Computed values

[transition-state theory on ωB97M-V//r2SCAN+rVV10] hydroxylated m-ZrO₂(1̄11) surface (4.5 bridging OH/nm²), reaction O-[C4H12NSi]* + Hf(NMe2)4 → O-Hf(NMe2)3* + [C4H12NSi]NMe2* (Hf(NMe2)4 = tetrakis(dimethylamido)hafnium) at a full inhibitor layer of bis(dimethylamino)dimethylsilane (bound by SiMe2(NMe2)2 + H* → SiC4H12N* + C2H7N; 2.3 per nm²), less one molecule per cell,, at a gas pressure of 10 Pa, in a 1.33 nm² simulation cell (remark: not checked against measurements; an unconfirmed saddle; with estimated vibrations): log10[k(250 °C)/s⁻¹] for the adsorbed precursor state reacting = -25.1
[transition-state theory on optB88-vdW//r2SCAN+rVV10] a-Si₃N₄ with 4.3 NH₂/nm² and 4.3 NH/nm², reaction RuCpEt(CO)2 → RuC9H10O2* (in which the surface's Si-N bond parts; RuCpEt(CO)2 = dicarbonyl(cyclopentadienyl)(ethyl)ruthenium) at a full inhibitor layer of acetylacetone (enol) (bound by Hacac + NH2* → C5H7O2* + NH3; 3.4 per nm²), less one molecule per cell,, at a gas pressure of 10 Pa, in a 1.16 nm² simulation cell (remark: not checked against measurements; its edge-sharing tetrahedra may be unusually reactive; one patch of a glass that a learned potential made; the slab has a lower form; with estimated vibrations): log10[k(250 °C)/s⁻¹] for the adsorbed precursor state reacting = -10.0
[transition-state theory on optB88-vdW//r2SCAN+rVV10] amorphous SiO₂ film surface with an areal OH density of 4.1/nm², reaction O-H* + SiH2I2 → O-SiHI2* + H2, at a gas pressure of 10 Pa, in a 1.45 nm² simulation cell (remark: r2SCAN+rVV10 missed its lab check on sticking probabilities; one patch of a glass that a learned potential made; the slab has a lower form; with estimated vibrations): log10[k(250 °C)/s⁻¹] for the adsorbed precursor state reacting = -1.3
[transition-state theory on optB88-vdW//r2SCAN+rVV10] clean Ru(0001), reaction [C4H9S]* + Hf(MeCp)2Me(OMe) → Me* + [C4H9S]Hf(MeCp)2(OMe) (Hf(MeCp)2Me(OMe) = methoxo(methyl)bis(methylcyclopentadienyl)hafnium) at a full inhibitor layer of butanethiol (bound by BuSH → C4H9S* + ½ H2; 5.7 per nm²), at a gas pressure of 10 Pa, in a 1.57 nm² simulation cell (remark: not checked against measurements; an inhibitor lifts off the surface, over an unknown barrier; from a constrained structure, not a true saddle; with estimated vibrations): log10[k(250 °C)/s⁻¹] for the adsorbed precursor state reacting = -53.6
[transition-state theory on HSE06-D3(BJ)//r2SCAN+rVV10] amorphous TiO₂ film surface with an areal OH density of 4.1/nm², reaction [C2H3O2]* + Ru(tmm)(CO)3 → [C2H3O2]Ru(tmm)(CO)2* + CO (Ru(tmm)(CO)3 = tricarbonyl(trimethylenemethane)ruthenium) at a full inhibitor layer of acetic acid (bound by AcOH + OH* → C2H3O2* + H2O; 4.1 per nm²), at a gas pressure of 10 Pa, in a 1.46 nm² simulation cell (remark: not checked against measurements; an unconfirmed saddle; one patch of a glass that a learned potential made; with estimated vibrations): log10[k(250 °C)/s⁻¹] for the adsorbed precursor state reacting = -6.2
[transition-state theory on optB88-vdW//r2SCAN+rVV10] amorphous HfO2 with 6.7 OH per nm², reaction O-H* + Ru(tmm)(CO)3 → O-Ru(CO)3(tmm·H)* (Ru(tmm)(CO)3 = tricarbonyl(trimethylenemethane)ruthenium) at a full inhibitor layer of aniline (bound by aniline + OH* → C6H6N* + H2O; 4.2 per nm²), less one molecule per cell,, 1.19 nm² cell, gas at 10 Pa (remark: not checked against measurements; one patch of a glass that a learned potential made; with estimated vibrations): log10[k(250 °C)/s⁻¹] for the adsorbed precursor state reacting = -16.8
[transition-state theory on rev-vdW-DF2//r2SCAN+rVV10] clean W(110), reaction [C3H8N]* + HfCl4 → Cl* + [C3H8N]HfCl3* at a full inhibitor layer of trimethylamine (bound by NMe3 → C3H8N* + ½ H2; 3.4 per nm²), at a gas pressure of 10 Pa, in a 1.48 nm² simulation cell (remark: not checked against measurements; includes a rearrangement of the surface; the top may be a constrained point on the way into the layer; with estimated vibrations): log10[k(250 °C)/s⁻¹] for the adsorbed precursor state reacting = 5.2
[transition-state theory on optB88-vdW//r2SCAN+rVV10] pristine (100) surface of TiN, reaction Ru(dmbd)(CO)3 → Ru(CO)3* + dmbd* (Ru(dmbd)(CO)3 = tricarbonyl(2,3-dimethylbutadiene)ruthenium) at a full inhibitor layer of butanethiol (bound by BuSH → C4H9S* + ½ H2; 5.6 per nm²), less one molecule per cell,, at a gas pressure of 10 Pa, in a 1.78 nm² simulation cell (remark: not checked against measurements; from a constrained structure, not a true saddle; its electronic state is in doubt; the inhibitors move aside, over an unknown barrier; the reference layer relaxed to a lower form; with estimated vibrations): log10[k(250 °C)/s⁻¹] for the adsorbed precursor state reacting = -35.2
[transition-state theory on rev-vdW-DF2//r2SCAN+rVV10] Cu₂O(100) model of the Cu native oxide, with 5.6 bridging OH sites per nm², reaction aniline → NHPh* + H* (by N-H scission), at a gas pressure of 10 Pa, in a 1.43 nm² simulation cell (remark: this method missed its lab check on sticking probabilities; with estimated vibrations): log10[k(250 °C)/s⁻¹] for the adsorbed precursor state reacting = 5.8
[transition-state theory on HSE06-D3(BJ)//r2SCAN+rVV10] amorphous Si₂N₂O slab bearing NH₂ (1.7 nm⁻²), OH (3.4 nm⁻²) and NH (3.4 nm⁻²), reaction N-H* + MoOCl4 → N-MoOCl3* + HCl, at a gas pressure of 10 Pa, in a 1.18 nm² simulation cell (remark: r2SCAN+rVV10 missed its lab check on sticking probabilities; a lower path may exist; its edge-sharing tetrahedra may be unusually reactive; one patch of a glass that a learned potential made; other bonds change too; the slab has a lower form; with estimated vibrations): log10[k(250 °C)/s⁻¹] for the adsorbed precursor state reacting = 2.8
[transition-state theory on optB88-vdW//r2SCAN+rVV10] amorphous InGaZnO₄ film surface with an areal OH density of 6.9/nm², reaction MoO2Cl2 → MoO2Cl* + Cl* at a full inhibitor layer of aniline (bound by aniline + OH* → C6H6N* + H2O; 4.3 per nm²), at a gas pressure of 10 Pa, in a 1.16 nm² simulation cell (remark: not checked against measurements; an unconfirmed saddle; one patch of a glass that a learned potential made; the slab has a lower form; with estimated vibrations): log10[k(400 °C)/s⁻¹] for the adsorbed precursor state reacting = 7.2
[transition-state theory on rev-vdW-DF2//r2SCAN+rVV10] amorphous WO3 with 4.1 OH per nm² (a model of tungsten's native oxide), reaction MoF6 → MoF5* + F*, 1.46 nm² cell, gas at 10 Pa (remark: this method missed its lab check on sticking probabilities; from a constrained structure, not a true saddle; one patch of a glass that a learned potential made; with estimated vibrations): log10[k(250 °C)/s⁻¹] for the adsorbed precursor state reacting = 12.8, log10 kr (reverse reaction, kr in s⁻¹) at 250 °C = 10.4, log10(r_fwd / s⁻¹) per site at 250 °C, reverse reaction neglected = 4.0
[transition-state theory on optB88-vdW//r2SCAN+rVV10] wurtzite CoO(0001) with 5.7 bridging OH per nm² (a model of cobalt's native oxide), reaction O-H* + Ru(dmbd)(CO)3 → O-Ru(CO)3(dmbd·H)* (Ru(dmbd)(CO)3 = tricarbonyl(2,3-dimethylbutadiene)ruthenium), 1.40 nm² cell, gas at 10 Pa (remark: r2SCAN+rVV10 missed its lab check on sticking probabilities; a lower path may exist; this method nearly closes the oxide's gap; with estimated vibrations): log10[k(250 °C)/s⁻¹] for the adsorbed precursor state reacting = -2.6
[transition-state theory on rev-vdW-DF2//r2SCAN+rVV10] amorphous Al₂O₃ film surface with an areal OH density of 7.2/nm², reaction O-[C2H5]* + MoCl5 → O-MoCl4* + [C2H5]Cl at a full inhibitor layer of iodoethane (bound by EtI + H* → C2H5* + HI; 4.5 per nm²), at a gas pressure of 10 Pa, in a 1.11 nm² simulation cell (remark: not checked against measurements; from a constrained structure, not a true saddle; one patch of a glass that a learned potential made; the slab has a lower form; with estimated vibrations): log10[k(400 °C)/s⁻¹] for the adsorbed precursor state reacting = -8.3
[transition-state theory on optB88-vdW//r2SCAN+rVV10] clean Cu(110), reaction aniline → C6H6N* + H* (by C-H scission), at a gas pressure of 10 Pa, in a 1.08 nm² simulation cell (remark: r2SCAN+rVV10 missed its lab check on sticking probabilities; with estimated vibrations): log10[k(250 °C)/s⁻¹] for the adsorbed precursor state reacting = 1.2
[transition-state theory on rev-vdW-DF2//r2SCAN+rVV10] clean Mo(110), reaction [C6H17N2Si]* + Mo(NMe2)4 → NMe2* + [C6H17N2Si]Mo(NMe2)3* (Mo(NMe2)4 = tetrakis(dimethylamido)molybdenum) at a full inhibitor layer of bis(dimethylamino)dimethylsilane (bound by SiMe2(NMe2)2 → SiC6H17N2* + ½ H2; 2.0 per nm²), at a gas pressure of 10 Pa, in a 1.54 nm² simulation cell (remark: not checked against measurements; a structure isn't fully relaxed; from a constrained structure, not a true saddle; its electronic state is in doubt; with estimated vibrations): log10[k(250 °C)/s⁻¹] for the adsorbed precursor state reacting = -26.3